At the LDA level, polar orthorhombic (Pca21) HfO2 with Y on 6.25% of the cation sites and compensating vacancies on 1.56% of the O sites ((001) film at +1% biaxial strain, one quasi-random Hf30Y2O63 cell, uniform polarization reversal with oxygen crossing the cation planes, through Pbcm) (remark: not checked against measurements) shows a ferroelectric switching barrier of 161.8 meV per formula unit, an energy difference between the reversed and initial states at fixed dopant positions of 3.0 meV per formula unit and a ½ΔP on switching, c-axis component of 67.2 μC cm⁻².
At the r2SCAN+rVV10 level, wurtzite GaN alloyed with Zn and Sn at 16.7% and 16.7% of the cation sites, respectively (cell relaxed to zero stress, single Ga₃₂Zn₈Sn₈N₄₈ SQS, lowest-energy polarization inversion path found with no imposed uniformity, 48 f.u.) (remark: not checked against measurements) shows a ferroelectric switching barrier of 99.4 meV per formula unit.
At the LDA level, wurtzite AlN alloyed with Mg and Si at 16.7% and 16.7% of the cation sites, respectively ((0001) film, +2% biaxial strain, one Al₃₂Mg₈Si₈N₄₈ SQS, lowest-barrier unconstrained switching path found, 48 f.u.) (remark: not checked against measurements) shows a ferroelectric switching barrier of 78.5 meV per formula unit.
At the HSE06 on r2SCAN+rVV10 geometries level, Hf₀.₇₅Zr₀.₂₅O₂:La (Pca2₁, 6.25% cation-site substitution, 1.56% of O sites vacant for charge balance) (cell relaxed to zero stress, single Hf₂₃Zr₇La₂O₆₃ SQS, lowest-energy polarization inversion path found with no imposed uniformity, 32 f.u.) (remark: not checked against measurements) shows a ferroelectric switching barrier of 54.2 meV per formula unit.